Computed values

PBEsol on rescaled r2SCAN geometries run on Cu (copper) [Fm-3m, #225], (100) cleavage with Mo replacing Cu atoms at the fracture plane, 1 Mo per 4 primitive in-plane unit cells (planar density 3.92 × 10¹⁴ cm⁻²), electrically neutral cell, fracture plane between layers initially 1.79 Å apart (remark: not checked against measurements; may be of another magnetic state) finished: change in the work of rigid separation from the pure host value, per molybdenum atom = 0.69 eV, ideal cleavage strength (rigid separation, estimated at the opening where the r2SCAN stress peaks) = 27.2 GPa, relative change in peak traction compared with the pure crystal, estimated at the r2SCAN peak opening = 9.0 %